Calculated properties

amorphous In-Ga-Zn oxide (In:Ga:Zn = 2:3:1), In atom (bonded to 5 O; 3.46 Å from the defect) at an O vacancy holding one H (charge +1; as H on metal; the missing O was bonded to 1 In and 2 Ga; nearest metals Ga at 1.6 Å, In at 2.5 Å, Ga at 2.8 Å, Ga at 2.8 Å and In at 3.2 Å); r2SCAN (remark: not checked against measurements; a learned potential made the glass; includes a lasting rearrangement of the glass; without the cell's charged background, about 0.2 eV higher per unit of positive charge; with the core hole its sign may differ); initial-state indium 1s core-electron binding energy minus its mean value in the film without defects 0.36 eV; initial-state indium 1s core-electron binding energy minus that of the same atom without the defect -0.03 eV
the reaction SiH3N(CH3)2* → SiH2N(CH3)2* + H* on Si-terminated NbSi2(10-12) precovered with 16.3 F per nm², 1.53 nm² cell; RPBE//rev-vdW-DF2 (remark: the surface itself rearranges; it may split as it lands; the layer has a lower arrangement that the search missed; the layer rearranges into a higher form than its reference, and a lower one may exist; may include a further rebuilding of the surface); activation barrier relative to the adsorbed reactant 1.30 eV
wurtzite GaN in #186, (Be_Ga + Ca_Ga) complex, net spin 0 μB at charge 0 and 1 μB at charge -1; DD-r2SCAN; mass-weighted structural difference ΔQ = (Σ m_i ΔR_i²)^½ between charge states 0 and -1 5.08 amu^½ Å; maximum ionic displacement between the 0 and -1 charge states 0.76 Å
an extra Ga atom in amorphous TiO2, charge +3, mean over cells' lowest sites; r2SCAN (remark: a learned potential made the glass); QTAIM charge of Ga 2.01 e; N↑ − N↓ 0.0 Bohr magnetons
rock-salt MgO with 1 Zr on Mg sites and 1 Mg vacancy in a 16-formula-unit supercell, lowest arrangement found, stress-free, space group I4/mmm, pseudocubic axes a ≤ b ≤ c; r2SCAN+rVV10 (remark: not checked against measurements); lattice constant a 4.217 Å; unit-cell dimension b 4.217 Å; unit-cell edge length c 4.252 Å; formula unit volume V_fu 18.91 Å³
hexagonal La2O3 in P-3m1, Sb on La's site, charge +1, spin 1/2, about C3v symmetry, nucleus: La with 7 O at 2.40 to 2.75 Å, 5.65 Å from the atom with the most spin, mean of 3 alike; HSE06 (remark: this charge is never the stable one; the isotropic part lacks core polarization); ¹³⁹La isotropic hyperfine coupling constant 9.46 MHz; ¹³⁹La dipolar hyperfine term A_dip (A∥ = A_iso + 2A_dip) 1.44 MHz
[Ti(C7H4O3)(OH)4]2- (solvent: water), octahedral, singlet, ligand bound by 1 carboxyl O and 1 phenolic O; ligand, in any protonation state: salicylate; B3LYP-D4/C-PCM with no outer waters; bond length Ti–O(phenolic) 1.971 Å; Ti-O(carboxy) bond length 2.085 Å; shortest distance from Ti to a coordinated hydroxide oxygen 1.925 Å; maximum Ti–OH bond distance 1.949 Å
ordered Hf0.5Zr0.5O2 in #7, (V_O + V_O) complex, on the O site with 2 Hf + 1 Zr neighbours at a mean 2.11 Å and the O site with 2 Hf + 2 Zr neighbours at a mean 2.19 Å, net spin 0 μB at charge +2 and 1 μB at charge +1; r2SCAN (remark: a lower electronic state was found; other motions may carry the capture; the host also self-traps holes; such barriers missed their lab check, and real ones can be far lower); Marcus barrier for hole capture in charge state +1 0.83 eV
Ru(MeCp)2 adsorbed on Ru(0001) precovered with 7.5 O per nm², 1.59 nm² cell; RPBE//rev-vdW-DF2 (remark: the same calculation in rev-vdW-DF2 missed its lab check on clean surfaces); adsorption energy E_ads (negative = bound) 0.49 eV; change in adsorption energy relative to the clean surface (positive = weaker binding) 0.00 eV
Si vacancy near the SiO2/Si0.5Ge0.5(001) interface (Si0.5Ge0.5 strained to Si), 4.9 Å into the Si0.5Ge0.5 from interface 1, at a site bonded to 2 Ge + 2 Si; HISS (remark: one site in one model; one charge is only metastable; a nearby site is lower; a lower state of another sort isn't counted; a broken-symmetry spin state; the same calculation in HSE06 missed its lab check); defect transition level (+1/0) above E_V of Si0.5Ge0.5 -0.26 eV
P-3m1 HfS2 doped with 6.2×10^20 cm^-3 Ta on Hf sites (4.17% substitution), bulk layered crystal, periodic array of neutral dopants, at the undoped r2SCAN+rVV10 lattice, site symmetry -3m, no spin-orbit coupling; LAK on r2SCAN+rVV10 geometries (remark: not checked against measurements; another form is close in energy, and other methods may prefer it; other states lie between the host-like edges); computed change in E_g with doping (host-like valence edge to host-like conduction edge) -0.035 eV
cubic CaF2, (O_F + O_F) complex, charge 0, D2h symmetry, local vibrational mode: the highest of 3, mainly a stretch of O-O; r2SCAN; ¹⁶O → ¹⁸O isotope shift of the harmonic frequency (both defect O atoms substituted) -46.0 1/cm